Computed values

| Compound | Space group | System | Functional | Remark | Substitution energy E_sub [eV] |
|---|---|---|---|---|---|
| rhombohedral PtTe | R-3m, #166 | Re replacing Pt, 1/14 substitution | rVV10 | - | 2.19 |
| monoclinic Y3Pd8Au | Cm, #8 | Ag replacing Pd (site 4 of 4), 1/24 substitution | r2SCAN+D3(BJ)+SOC | doubtful: it includes the strain energy of another functional's geometry | 0.62 |
| MgO2 | Pa-3 | Ru substituting for Mg, 1 in 8 | r2SCAN meta-GGA | - | 4.30 |
| L12 TiPd3 | Pm-3m, #221 | Au replacing Ti, 1/8 substitution | PET-OMat-S (machine-learned potential) | - | 1.74 |
| rhombohedral Ir2PdSn4 | R-3m, #166 | Zn replacing Sn (6-fold site), 1/16 substitution | PET-OMat-S (machine-learned potential) | - | 0.79 |
| tetragonal ScPt6Al | P4/mmm, #123 | Ga replacing Pt (next to 4 Al and 8 Pt), 1/24 substitution | r2SCAN meta-GGA | - | -1.04 |
| monoclinic In4Al4P5Sb3 | Pm, #6 | Ge replacing P (site 4 of 5), 1/10 substitution | DFT-LDA | doubtful: it includes the strain energy of another functional's geometry | 1.01 |
| tetragonal HfZr4Zn5 | P4/mmm, #123 | Ti replacing Hf, 1/4 substitution | r2SCAN meta-GGA | - | 0.08 |
| orthorhombic Au2Ag | Fddd, #70 | In replacing Ag, 1/8 substitution | HSE06 hybrid DFT | - | -0.63 |
| monoclinic TiMo3S5Se3 | Cm, #8 | As replacing Se (site 2 of 3), 1/6 substitution | rVV10 | - | 1.39 |
| hexagonal Mn2Ge | P6_3/mmc, #194 | Sb replacing Ge, 1/12 substitution | HSE06 hybrid DFT | doubtful: it includes the strain energy of another functional's geometry | 0.56 |
| HfIrAl5 | P4/mmm | Ti substituting for Hf, 1 in 4 | r2SCAN+SOC | - | 0.17 |
| tetragonal Al6As5Sb | P-4m2, #115 | Be replacing Al (site 3 of 3), 1/12 substitution | DFT (PBEsol) | doubtful | 0.74 |
| tetragonal CaYSe2 | P4/mmm, #123 | Pb replacing Ca, 1/8 substitution | HSE06 hybrid DFT | - | 3.82 |
| SrY3Zn4 | P4/mmm | Ba substituting for Sr, 1 in 4 | DFT (PBEsol) | - | 0.40 |
| YSc2Pd4In | R-3m | La substituting for Y, 1 in 4 | MACE-MPA-0 (machine-learned potential) | - | 0.50 |
| hexagonal Ca5Ir3O12 | P-62m, #189 | H replacing O (5-fold site), 1/24 substitution | DFT (PBEsol) | - | 2.38 |
| tetragonal HfTi4C2N3 | I4mm, #107 | Zr replacing Hf, 1/5 substitution | optPBE-vdW | doubtful: it includes the strain energy of another functional's geometry | 0.25 |
| orthorhombic Sn3Ge5 | Pmm2, #25 | Al replacing Sn (site 1 of 3), 1/12 substitution | HSE06 hybrid DFT | - | 0.03 |
| β-HfMo2O8 | C2/c | W substituting for Mo, 1 in 8 | r2SCAN meta-GGA | doubtful: the cell isn't fully relaxed | -0.75 |
| SrNiSi3 | I4mm | Al substituting for Si (5-fold site), 1 in 27 | PET-OMAD-S (machine-learned potential) | - | 0.40 |
| tetragonal MgHfAl2 | P4/mmm, #123 | Ag replacing Mg, 1/8 substitution | PET-OMat-S (machine-learned potential) | - | -0.18 |
| MnAlF5 | Cmcm | Fe substituting for Mn, 1 in 6 | r2SCAN meta-GGA | - | 1.65 |
| hexagonal YCu2Al3 | P6/mmm, #191 | Ca replacing Y, 1/6 substitution | HSE06 hybrid DFT | - | 0.79 |
| tetragonal MnSe | I-4m2, #119 | Al replacing Mn, 1/16 substitution | r2SCAN meta-GGA | - | 1.16 |
| WP2 | C2/m | Rh substituting for W, 1 in 12 | r2SCAN meta-GGA | - | 0.33 |
| tetragonal MgLa2Al7 | P-4m2, #115 | Cd replacing Al (site 1 of 5), 1/28 substitution | DFT-LDA | doubtful: it includes the strain energy of another functional's geometry | -0.13 |
| L12 VPd3 | - | Y replacing Pd, 1/24 substitution | DFT (PBEsol) | - | 0.33 |
| FeNi4 | R-3m | Cu substituting for Ni (next to 3 Fe and 9 Ni), 1 in 28 | DFT (PBEsol) | - | 0.28 |
| 4Hc-TaSe2 | - | Sn replacing Ta (site 1 of 2), 1/12 substitution | rVV10 | - | 2.99 |
| titanite-type CaGe2O5 | C2/c, #15 | Zn replacing Ca, 1/4 substitution | HSE06 hybrid DFT | - | 4.44 |
| trigonal IrGe4 | P3_121, #152 | Ru replacing Ir, 1/6 substitution | DFT (PBEsol) | - | 0.37 |